DFT results

| formula | case | functional | remark | result |
|---|---|---|---|---|
| the reaction MoI2* → MoI* + I* on Mo(110) precovered with 10.7 N per nm² | 1.12 nm² cell | harmonic transition-state theory on optB88-vdW//rev-vdW-DF2 | the same calculation in rev-vdW-DF2 missed its lab check on clean surfaces' barriers; the surface itself rearranges; the layer has a lower arrangement that the search missed; the barrier may be too high, as the path starts above the reactants' lowest state; the layer rearranges into a higher form than its reference, and a lower one may exist | log10 of the forward rate constant in s⁻¹ (200 °C) -4.5; log10 of the forward rate constant in s⁻¹ (300 °C) -1.6; log10 of the forward rate constant in s⁻¹ (400 °C) 0.5 |
| the reaction cyclo[CCCH2CHCCCH2CH]* → CCH2CHCCCH2CHC* on Ir(111) | - | harmonic transition-state theory on optB88-vdW//rev-vdW-DF2 | the same calculation in rev-vdW-DF2 missed its lab check on barriers | log10 of the forward rate constant in s⁻¹ (200 °C) 0.0; log10 of the forward rate constant in s⁻¹ (300 °C) 2.4; log10 of the forward rate constant in s⁻¹ (400 °C) 4.0; log10 of the backward rate constant in s⁻¹ (300 °C) -3.2 |
| surface reaction TiF4_ads → TiF3_ads + F_ads on TiN(100), N/Ti termination | - | harmonic transition-state theory on RPBE//rev-vdW-DF2 | - | log10 of the forward rate constant in s⁻¹ (200 °C) -6.3; log10 of the forward rate constant in s⁻¹ (300 °C) -2.8; log10 of the forward rate constant in s⁻¹ (400 °C) -0.4; log10 of the backward rate constant in s⁻¹ (300 °C, per site at unit coverages) 4.9; log10 of the reaction probability per collision from the gas (300 °C) -6.8 |
| surface reaction Al(CH3)2Cl2_ads → Al(CH3)2Cl_ads + Cl_ads on IrAl(110), Al/Ir termination | - | harmonic transition-state theory on optB88-vdW//rev-vdW-DF2 | the same calculation in rev-vdW-DF2 missed its lab check on barriers | log10 of the forward rate constant in s⁻¹ (200 °C) 10.2; log10 of the forward rate constant in s⁻¹ (300 °C) 10.6; log10 of the forward rate constant in s⁻¹ (400 °C) 10.9; log10 of the backward rate constant in s⁻¹ (300 °C, per site at unit coverages) 4.4 |
| the reaction SiI2N(CH3)2* → SiIN(CH3)2* + I* on Si-terminated tetragonal MoSi2(112) | - | harmonic transition-state theory on RPBE//rev-vdW-DF2 | the saddle has no imaginary mode on a rigid slab | log10 of the forward rate constant in s⁻¹ (200 °C) 12.0; log10 of the forward rate constant in s⁻¹ (300 °C) 12.1; log10 of the forward rate constant in s⁻¹ (400 °C) 12.1; log10 of the backward rate constant in s⁻¹ (300 °C, per site at unit coverages) 7.4 |
| the reaction Al(CH3)3* → Al(CH3)2* + CH3* on Al-terminated θ-CuAl2(001) precovered with 2.2 dmap per nm² | 1.83 nm² cell, dmap: 1-dimethylamino-2-propoxide | harmonic transition-state theory on RPBE//rev-vdW-DF2 | the surface itself rearranges; the layer rearranges into a higher form than its reference, and a lower one may exist; getting through the layer probably has a higher barrier; may be too fast, as any rise to the separated fragments isn't counted | log10 of the forward rate constant in s⁻¹ (200 °C) -0.9; log10 of the forward rate constant in s⁻¹ (300 °C) 1.4; log10 of the forward rate constant in s⁻¹ (400 °C) 3.1; log10 of the reaction probability per collision from the gas (300 °C, if the layer doesn't block it) -15.5 |
| dissociation of Al(CH₃CH(CH₂)CH₃)2(Cp)* into Al(CH₃CH(CH₂)CH₃)(Cp)* and CH₃CH(CH₂)CH₃* on Al/Ni-terminated NiAl(110) | - | harmonic transition-state theory on RPBE//rev-vdW-DF2 | the saddle has no imaginary mode on a rigid slab; the reactant is unbound in this method, so this means little | log10 of the forward rate constant in s⁻¹ (200 °C) 10.2; log10 of the forward rate constant in s⁻¹ (300 °C) 10.5; log10 of the forward rate constant in s⁻¹ (400 °C) 10.8 |
| cleavage of hydrogen from surface-bound CH2N, with HCN and H both staying adsorbed, on Mo5Si3(110) terminated by silicon | - | harmonic transition-state theory on optB88-vdW//rev-vdW-DF2 | the same calculation in rev-vdW-DF2 missed its lab check on barriers; the barrier may be too low, as DFT didn't follow the whole path | log10 of the forward rate constant in s⁻¹ (200 °C) 2.2; log10 of the forward rate constant in s⁻¹ (300 °C) 4.2; log10 of the forward rate constant in s⁻¹ (400 °C) 5.6; log10 of the backward rate constant in s⁻¹ (300 °C, per site at unit coverages) 6.7 |
| the reaction CuO(Me-amd)* → CuO* + Me-amd* on Cu(111) | Me-amd: N,N'-dimethylacetamidinate | harmonic transition-state theory on rev-vdW-DF2 | this method missed its lab check on barriers | log10 of the forward rate constant in s⁻¹ (200 °C) 4.4; log10 of the forward rate constant in s⁻¹ (300 °C) 5.9; log10 of the forward rate constant in s⁻¹ (400 °C) 6.9; log10 of the backward rate constant in s⁻¹ (300 °C, per site at unit coverages) 11.5 |
| CH3C(C)O(ads) → CH3CO(ads) + C(ads) on Ni(111) | - | harmonic transition-state theory on optB88-vdW//rev-vdW-DF2 | the same calculation in rev-vdW-DF2 missed its lab check on barriers | log10 of the forward rate constant in s⁻¹ (200 °C) 0.7; log10 of the forward rate constant in s⁻¹ (300 °C) 2.7; log10 of the forward rate constant in s⁻¹ (400 °C) 4.2; log10 of the backward rate constant in s⁻¹ (300 °C, per site at unit coverages) 7.1 |
| the reaction CH3C(CH)N* → CH3CCH* + N* on Si-terminated Mo3Si(110) | - | harmonic transition-state theory on r²SCAN+rVV10//rev-vdW-DF2 | the same calculation in rev-vdW-DF2 missed its lab check on barriers | log10 of the forward rate constant in s⁻¹ (200 °C) -2.2; log10 of the forward rate constant in s⁻¹ (300 °C) 0.5; log10 of the forward rate constant in s⁻¹ (400 °C) 2.4; log10 of the backward rate constant in s⁻¹ (300 °C, per site at unit coverages) 7.6 |
| the reaction SiN(CH3)2* + H* → HN(CH3)2* + Si* on Si-terminated CoSi2(111) | - | harmonic transition-state theory on optB88-vdW//rev-vdW-DF2 | the same calculation in rev-vdW-DF2 missed its lab check on barriers | log10 of the forward rate constant in s⁻¹ (200 °C, per site at unit coverages) 2.8; log10 of the forward rate constant in s⁻¹ (300 °C, per site at unit coverages) 4.7; log10 of the forward rate constant in s⁻¹ (400 °C, per site at unit coverages) 6.0; log10 of the backward rate constant in s⁻¹ (300 °C, per site at unit coverages) 6.6 |
| RuH2(PF3)2(ads) → RuH(PF3)2(ads) + H(ads) on the Ru(0001) surface | - | harmonic transition-state theory on RPBE//rev-vdW-DF2 | a ligand is bound by another atom than usual | log10 of the forward rate constant in s⁻¹ (200 °C) 12.2; log10 of the forward rate constant in s⁻¹ (300 °C) 12.4; log10 of the forward rate constant in s⁻¹ (400 °C) 12.5 |
| Ti(CH3)2* + H* → Ti(CH3)* + CH4* on the Si-terminated TiSi(210) surface (b < c < a) | - | harmonic transition-state theory on rev-vdW-DF2 | this method missed its lab check on barriers; the saddle is only one stage's, and another may be higher; a lower minimum lies just before the saddle; DFT didn't follow the whole path | log10 of the forward rate constant in s⁻¹ (200 °C, per site at unit coverages) 5.3; log10 of the forward rate constant in s⁻¹ (300 °C, per site at unit coverages) 6.7; log10 of the forward rate constant in s⁻¹ (400 °C, per site at unit coverages) 7.6 |
| reaction Al(CH3CH(CH2)CH3)2(CH3)* → Al(CH3CH(CH2)CH3)2* + CH3* on Al-terminated γ-TiAl(110) | - | harmonic transition-state theory on RPBE//rev-vdW-DF2 | the reactant is unbound in this method, so this means little | log10 of the forward rate constant in s⁻¹ (200 °C) 12.6; log10 of the forward rate constant in s⁻¹ (300 °C) 12.6; log10 of the forward rate constant in s⁻¹ (400 °C) 12.7 |
| dissociation of adsorbed CH3CH2CHC to adsorbed CH3CHCHC and H on Sc/Si-terminated ScSi(010) (unit cell with c < a < b) | - | harmonic transition-state theory on rev-vdW-DF2 | this method missed its lab check on barriers; the program warned about an electronic state | log10 of the forward rate constant in s⁻¹ (200 °C) 5.6; log10 of the forward rate constant in s⁻¹ (300 °C) 6.9; log10 of the forward rate constant in s⁻¹ (400 °C) 7.9; log10 of the backward rate constant in s⁻¹ (300 °C, per site at unit coverages) 5.3 |